Compound  Symmetry  Method  Result
FePt6Y  P4/mmm  r²SCAN  reflectance (450 nm) 60 %; reflectance (550 nm) 62 %; reflectance (633 nm) 60 %; reflectance (650 nm) 59 %
Cl4I2ReTl2  C2/m  r2SCAN+rVV10  band centre from the valence band top (filled shells, I 5p) -1.86 eV; electrons per atom (filled shells, Cl 3p) 5.4; band centre from the valence band top (filled shells, Cl 3p) -3.06 eV
Co3EuO6  C2/m  HSE06  theoretical least direct gap 2.15 eV
Al6B3H4Mg3NaO31Si6  R3m  r²SCAN  bulk modulus 128 GPa
RuTa6V5  Immm  r²SCAN  shear modulus 69.5 GPa; Young's modulus 185 GPa; Poisson ratio 0.33; density 12.6 g/cm³; hydrostatic bulk modulus 185 GPa; universal anisotropy index 0.03
Hf3Rh2Au3  P-62m  r²SCAN  volume 18 Å³ per atom
Ba2Co5Cu3O24Sr6  P2  r2SCAN+U  states at the Fermi level 0.40 per eV per atom
Y2Hf4Al3N3  C2/c  r²SCAN  net spin moment (with spin-orbit coupling) 0.61 μB per formula unit
MoPdPtRh  P4mm  r²SCAN  volume 15 Å³ per atom
Ga4RhSc  Cmcm  r²SCAN  states at the Fermi level per eV per atom of its element (Sc 3d) 0.50; states at the Fermi level per eV per atom of its element (Rh 4d) 0.30; states at the Fermi level per eV per atom of its element (Ga 4s) 0.039; states at the Fermi level per eV per atom of its element (Ga 4p) 0.18
HfO24Y15  C2  r²SCAN  theoretical whole band gap of the insulating spin 4.65 eV
Ba6Bi2NS  Fm-3m  r2SCAN+rVV10  theoretical band gap with spin-orbit coupling 0.00 eV